First-principles data

As2Ni2O8Sr [R-3] by r2SCAN+U → √⟨u_c²⟩ of Sr at 298 K 0.121 angstrom, 298 K rms displacement ⟨u_⊥c²⟩^(1/2) of strontium atoms 0.138 angstrom, √⟨u_c²⟩ of Ni at 298 K 0.087 angstrom, 298 K rms displacement ⟨u_⊥c²⟩^(1/2) of nickel atoms 0.066 angstrom, √⟨u_c²⟩ of As at 298 K 0.076 angstrom, 298 K rms displacement ⟨u_⊥c²⟩^(1/2) of arsenic atoms 0.066 angstrom
Al2Mg3Se6 [R3] by r2SCAN+rVV10 (remark: without LO-TO splitting) → highest-frequency Γ mode without LO–TO splitting 365 cm⁻¹
HfO4Zr [P21] by r2SCAN meta-GGA (remark: signs depend on the cell's orientation) → electronic contribution to the Pockels coefficient r32 -0.88 pm/V, electronic contribution to the Pockels coefficient r22 1.44 pm/V, electronic contribution to the Pockels coefficient r12 -0.46 pm/V, electronic contribution to the Pockels coefficient r43 -0.88 pm/V, electronic contribution to the Pockels coefficient r61 -0.48 pm/V, electronic contribution to the Pockels coefficient r63 -0.06 pm/V
CdHg2S3 [Cc] by r2SCAN+rVV10 and r2SCAN → elastic stiffness C44 11.9 GPa, elastic stiffness C55 12.0 GPa, elastic stiffness C66 16.8 GPa, elastic stiffness C15 6.6 GPa, elastic stiffness C25 -6.7 GPa, elastic stiffness C35 -0.2 GPa
rutile-type F2Pd by r2SCAN meta-GGA → phonon cutoff frequency 471 cm⁻¹, highest longitudinal-optic mode frequency at the Brillouin zone centre 471 cm⁻¹, mean vibrational frequency 237 cm⁻¹, Debye characteristic temperature from the first moment of the phonon spectrum 454 K, maximum phonon gap 28 cm⁻¹, vibrational zero-point energy 44.0 meV/atom
B2Ho2Na2O10Te [P21/c] by r2SCAN meta-GGA → highest LO frequency of the IR-active modes 1466 cm⁻¹
HfNTi2 [Cmmm] by r2SCAN meta-GGA → electrical resistivity at 300 K 21.0 μΩ-cm
BaCaFe4O8 [P-31m] by r2SCAN+U → single-axis rms displacement u_rms (Ba, 0 K) 0.042 angstrom, single-axis rms displacement u_rms (Ca, 0 K) 0.047 angstrom, single-axis rms displacement u_rms (Fe, 0 K) 0.040 angstrom, single-axis rms displacement u_rms (O, 0 K) 0.063 angstrom
O14P5Y [C2/c], 600 K by r2SCAN meta-GGA → κL 1.3 W/(m·K), κL (isotopically pure) 1.3 W/(m·K), lattice contribution to the thermal conductivity with 100 nm grains 1.2 W/(m·K), lattice thermal diffusivity 0.49 mm²/s, CV 2.70 MJ/(m³ K), heat-capacity-weighted anharmonic phonon linewidth as a percentage of frequency 6.3
CuIn3Sb2Te2 [P-4m2], 300 K by r2SCAN+rVV10 → 50% thermal conductivity accumulation frequency at 100 nm grain size 42 cm⁻¹, 90% thermal conductivity accumulation frequency at 100 nm grain size 89 cm⁻¹
Cu2SiTe3 [Cc] by r2SCAN+rVV10 → rms displacement u_rms of Te along [100] at T = 298 K 0.100 angstrom, Te rms displacement from equilibrium along b, ⟨u_b²⟩^(1/2), at 298 K 0.099 angstrom, √⟨u_c²⟩ of Te at 298 K 0.104 angstrom
MoNi3 [Pmmn] by r2SCAN meta-GGA → ∂Pa/∂T at constant strain at room temperature 6.3 MPa/K, thermal pressure slope ∂Pth/∂T along b at room temperature 7.2 MPa/K, thermal pressure coefficient along the c axis at room temperature 6.2 MPa/K
ζ-V2O5 [C2/m], at 600 K by r2SCAN meta-GGA → a-axis lattice thermal conductivity 1.8 W/(m·K), κL along b 4.2 W/(m·K), lattice part of the thermal conductivity along c 2.4 W/(m·K)
Ga2Mg2S3Se2 [P-3m1], free carriers (electrons) by r2SCAN + SOC → (PF/τ)_max (300 K) 7.3 ×10¹⁰ W/(m K² s), (PF/τ)_max (600 K) 23 ×10¹⁰ W/(m K² s), (PF/τ)_max (900 K) 42 ×10¹⁰ W/(m K² s)
Al2W3O12 [Pbcn] by r2SCAN meta-GGA → calculated minimum direct band gap with spin-orbit coupling 5.02 eV
La2MoO6 [I-42m], holes by r2SCAN + SOC → 900 K Seebeck coefficient when doped to 1e+18 carriers per cubic centimeter 840 μV/K, 900 K Seebeck coefficient when doped to 1e+19 carriers per cubic centimeter 642 μV/K, 900 K Seebeck coefficient when doped to 1e+20 carriers per cubic centimeter 443 μV/K, 900 K Seebeck coefficient when doped to 1e+21 carriers per cubic centimeter 244 μV/K